First-principles data

Rh (Fm-3m), Ru impurity on the (111) surface, vicinal (332) face without reconstruction, 12.3 Å terraces separated by close-packed B ledges (triangular microfacets), one Ru solute per 8.0 Å of ledge, replacing an outermost-layer Rh atom at the foot of the ledge / GGA-PBEsol / local magnetic moment on Ru: 0.0 μB